Simulation summary

HISS predicts that a H interstitial paired with a vacant O site in hafnium zirconate (HfZrO4) (Pc) (at an O site coordinated by 1 Hf and 2 Zr (mean distance 2.11 Å), magnetic moment 1 μB in charge state -2 and 0 μB in charge state -3) (remark: a lower electronic state was found; such values missed their lab check) has an E_abs for electron photoemission to the conduction band from q = -3 (vertical) of 1.43 eV.

r2SCAN gives Sn on Hf's site next to interstitial Li in monoclinic HfO2 (P21/c) (net spin 0 μB at charge +1 and 1 μB at charge 0) (remark: one charge is never the lowest (negative U); such energies were too low in their lab check) an E_abs for electron photoemission to the conduction band from q = 0 (vertical) of 2.08 eV.

r2SCAN gives Pt substituting for Ti in rutile titanium(IV) oxide (P42/mnm) (net spin moment: 1 μB for charge -1, 0 μB for charge -2) (remark: the spin is unsure; depends on the cell's size; such energies were too low in their lab check) an E_abs for electron photoemission to the conduction band from q = -2 (vertical) of 0.40 eV.

HISS predicts that a C interstitial in zinc blende gallium monoarsenide (net spin moment: 2 μB for charge 0, 1 μB for charge -1) (remark: the spin is unsure; such values missed their lab check) has an E_abs for electron photoemission to the conduction band from q = -1 (vertical) of 0.88 eV and a vertical emission energy for radiative hole capture at charge state -1 of 0.84 eV.